Simulation summary

When hexagonal MnTe [No. 194] (at 4 GPa) is calculated with HSEsol, the maximum site-projected spin moment is 4.170 Bohr magnetons. In experiments on MnTe (NiAs type, P63/mmc) at ambient pressure, the ordered moment is 5 μB (for Mn).

When In4Se3S [R3m] (-0.8% biaxial strain in the (0001) plane) is calculated with PBE+D3(BJ), the V/N is 28.3 A^3/atom.